Simulation summary

r2SCAN+rVV10 run on methylated amorphous SiO2 (a model of SiOCH), with 2.8 Si-CH3 and 1.4 OH per nm², carrying the product of O-H* + Ru(dmbd)(CO)3 → O-Ru(CO)3(dmbd·H)*, reaction Ru(CO)3(dmbd·H)* + H2 → Ru(CO)2(dmbd·H)(H2)* + CO, simulation cell cross-section 1.45 nm² (remark: not checked against measurements; one patch of a glass that a learned potential made; the slab may have a lower form) finished: ΔE_rxn (separated reactants → adsorbed products) = 0.89 eV, E(separated products) − E(separated reactants) = 1.06 eV, E_des of the gaseous product = 0.17 eV
RPBE//rev-vdW-DF2 run on CCCCO* dissociation into CCC* and CO* on Ru(10-11) (remark: not checked against measurements) finished: reaction energy with each species adsorbed separately = -0.73 eV
optB88-vdW//r2SCAN+rVV10 run on amorphous Al2O3 with 7.2 OH per nm², reaction O-H* + GaMe3 → O-GaMe2* + CH4 (GaMe3 = trimethylgallium), 1.11 nm² cell (remark: not checked against measurements; one patch of a glass that a learned potential made; the slab has a lower form) finished: ΔE_rxn (separated reactants → adsorbed products) = -2.55 eV, E(separated products) − E(separated reactants) = -2.29 eV, E_des of the gaseous product = 0.26 eV
HSE06-D3(BJ)//r2SCAN+rVV10 run on Si(100)-(2×1):Cl with one Cl on each dimer atom, etch step (*Ge)2(*SiCl)SiCl → the surface without it + SiCl2(g) (SiCl2 leaving, with its neighbour's Cl; Ge in place of two of the site's Si neighbours), 1.18 nm^2 surface supercell (remark: not checked against measurements; for the first to leave a perfect terrace) finished: reaction energy to the adsorbed products, before desorption = 4.69 eV
r2SCAN+rVV10//rev-vdW-DF2 run on Zn(C2H5)F* dissociation into ZnF* and C2H5* on Rh(111) (remark: this method puts whole depositions too far uphill; the slab's lower magnetic state isn't used) finished: reaction energy with each species adsorbed separately = -0.51 eV
RPBE//r2SCAN+rVV10 run on otherwise H-terminated Si(001)-(2×1) with a top layer of Ge, reaction SiH2* → Si* + H2(g) (elimination from an adsorbed fragment; the group's H leaves with one of its own H atoms) bridging the two atoms of one dimer (Ge and Ge), periodic surface cell, 2.36 nm² (remark: not checked against measurements) finished: net reaction energy to the desorbed, separated products = 1.19 eV, reaction energy to the adsorbed products, before desorption = 1.21 eV, desorption energy of the gas-phase product = -0.02 eV
RPBE//r2SCAN+rVV10 run on Ti(0001) with 0.8 Cl per nm² on its terrace, etch step *TiCl + *Cl → TiCl2(g) (the Ti is an adatom, and takes Cl from the terrace), 1.19 nm² cell (remark: not checked against measurements; its electronic state is in doubt; r2SCAN+rVV10's magnetism here may be an artefact; the open-shell product is less sure) finished: energy change of reaction through to fully separated products = 3.58 eV, desorption energy of the volatile product = 3.38 eV, E_des of the product from its lowest-energy adsorbed state found = 3.66 eV
RPBE//rev-vdW-DF2 run on MoN(CO)2* → Mo(CO)2* + N* on Mo(110) (remark: this method puts whole depositions too far uphill) finished: reaction energy with each species adsorbed separately = 0.14 eV
r2SCAN+rVV10 run on amorphous HfO2 surface with an OH density of 6.7 nm⁻², reaction O-H* + Si(nPr)(OMe)3 → O-Si(nPr)(OMe)2* + MeOH (Si(nPr)(OMe)3 = trimethoxy(propyl)silane), simulation cell cross-section 1.19 nm² (remark: not checked against measurements; one patch of a glass that a learned potential made; other bonds change too) finished: ΔE_rxn (separated reactants → adsorbed products) = -1.68 eV, E(separated products) − E(separated reactants) = -0.80 eV, E_des of the gaseous product = 0.88 eV
optB88-vdW//rev-vdW-DF2 run on reaction between AlI3 and Ni(tmeda)Cl2 giving AlClI3 and Ni(tmeda)Cl on the Al/Ni-terminated (110) facet of NiAl (all species adsorbed), tmeda: tetramethylethylenediamine (remark: this method puts whole depositions too far uphill; an adsorbate has partly split) finished: reaction energy with each species adsorbed separately = -1.25 eV
RPBE//rev-vdW-DF2 run on HN(CH3)2* → N(CH3)2* + H* on W(110) (remark: not checked against measurements) finished: reaction energy with each species adsorbed separately = -0.49 eV
optB88-vdW//rev-vdW-DF2 run on SiCl3F* → SiCl3* + F* on the Si-terminated Mo5Si3(110) surface (remark: not checked against measurements) finished: reaction energy with each species adsorbed separately = -0.62 eV
r2SCAN+rVV10 run on amorphous TiO2 surface with an OH density of 4.1 nm⁻², reaction [C2H5O]* + MoO2Cl2 → Cl* + [C2H5O]MoO2Cl at a full inhibitor layer of ethanol (bound by EtOH + OH* → C2H5O* + H2O; 4.1 per nm²), less one molecule per cell,, simulation cell cross-section 1.46 nm² (remark: not checked against measurements; one patch of a glass that a learned potential made) finished: E(separated products) − E(separated reactants) = 0.02 eV
RPBE//rev-vdW-DF2 run on the reaction SiFI* → SiF* + I* on Si-terminated TaSi2(10-12) (remark: not checked against measurements; the surface itself rearranges) finished: reaction energy with each species adsorbed separately = -0.66 eV
rev-vdW-DF2 run on HCOOH* → HCOO* + H* on Cu(111) (remark: not checked against measurements) finished: reaction energy with each species adsorbed separately = -0.37 eV
RPBE//rev-vdW-DF2 run on reaction of adsorbed H2 with adsorbed I to give adsorbed HI and adsorbed H on the (111) surface of Al3Sc terminated by both Al and Sc (remark: not checked against measurements) finished: reaction energy with each species adsorbed separately = 1.16 eV
r2SCAN+rVV10//rev-vdW-DF2 run on CH3NC(CH3)NCH* → CH3NC(CH3)NC* + H* on Ir(111) (remark: not checked against measurements) finished: reaction energy with each species adsorbed separately = -0.14 eV
r2SCAN+rVV10 run on W native oxide, modeled as a-WO3 with 4.1 OH/nm², reaction O-H* + HfCp2Me2 → O-Hf(C5H5)Me2* + CpH (HfCp2Me2 = bis(cyclopentadienyl)dimethylhafnium), simulation cell cross-section 1.46 nm² (remark: not checked against measurements; one patch of a glass that a learned potential made) finished: E(separated products) − E(separated reactants) = -0.76 eV
rev-vdW-DF2 run on the reaction MoNCl4* → MoCl4* + N* on Mo/N-terminated β-Mo2N(001) (remark: this method puts whole depositions too far uphill) finished: reaction energy with each species adsorbed separately = -0.88 eV
RPBE//rev-vdW-DF2 run on dissociation of adsorbed CH2NH to adsorbed CH2 and NH on Sc/Si-terminated ScSi(010) (c < a < b setting) (remark: not checked against measurements; the program warned about an electronic state) finished: reaction energy with each species adsorbed separately = 0.22 eV
rev-vdW-DF2 run on surface reaction Si(CH3)2(CHCH2)_ads → Si(CH3)2_ads + CH2CH_ads at the Al-terminated (001) surface of θ-CuAl2 (remark: not checked against measurements) finished: reaction energy with each species adsorbed separately = -0.24 eV
r2SCAN+rVV10//rev-vdW-DF2 run on CH3CHCH2* → CH3CHCH* + H* on the Si-terminated Mo3Si(110) surface (remark: not checked against measurements) finished: reaction energy with each species adsorbed separately = 0.07 eV
HSE06-D3(BJ)//r2SCAN+rVV10 run on hydroxylated m-ZrO2(-111) with 4.5 bridging OH/nm², reaction O-H* + HfCl4 → O-HfCl3* + HCl at a full inhibitor layer of bis(dimethylamino)dimethylsilane (bound by SiMe2(NMe2)2 + H* → SiC4H12N* + C2H7N; 2.3 per nm²), simulation cell cross-section 1.33 nm² (remark: not checked against measurements; other bonds change too; the reference layer relaxed to a lower form) finished: E(separated products) − E(separated reactants) = 1.76 eV
r2SCAN+rVV10 run on amorphous Si2N2O slab bearing NH2 (1.7 nm⁻²), OH (3.4 nm⁻²) and NH (3.4 nm⁻²), reaction N-H* + GeCl4 → N-GeCl3* + HCl, simulation cell cross-section 1.18 nm² (remark: not checked against measurements; its edge-sharing tetrahedra may be unusually reactive; one patch of a glass that a learned potential made; the slab has a lower form) finished: ΔE_rxn (separated reactants → adsorbed products) = -0.37 eV, E(separated products) − E(separated reactants) = 0.04 eV, E_des of the gaseous product = 0.42 eV